1. trigonal YGaN2 (P-3m1): r²SCAN V/N 12.0 Å³/atom
2. Pu2Co (P-62m), +1.2% biaxial strain in the (0001) plane: r²SCAN (remark: doubtful: it relaxed to a cell whose proportions differ from the given one's by over 8%) V/N 22.1 Å³/atom